Simulation summary

Compound & Space group & System & Method & Remark & Result \\
\hline
Cu3Ga3Se2Te4 & C2 & - & DFT-HSE06 & - & computed widest DOS gap near the Fermi level E$_{F}$ 1.274 eV; computed occupied-unoccupied gap 1.274 eV \\
BaBOF$_{3}$ & P2$_{1}$/c & S substitutional on F (SF) (site 1 of 3), 1/24 substitution & DFT-HSE06 & - & lattice constant a 4.753 Å; unit cell dimension b 15.83 Å; c-axis lattice parameter 4.403 Å; average distance from the impurity site to its closest neighbour 1.967 Å; lattice volume change on a per-atom basis 3.020 % \\
KMgCsTe$_{2}$ & C2/m & - & PBEsol+D3(BJ) & doubtful: it includes the strain energy of another functional's geometry & ΔE$_{f}$ -0.94 eV per atom \\
Pd$_{2}$Ag$_{2}$Ca$_{3}$Sr & P$\bar{4}$m2 & - & MACE-MPA-0 (machine-learned potential) & - & ΔE$_{f}$ -0.47 eV per atom \\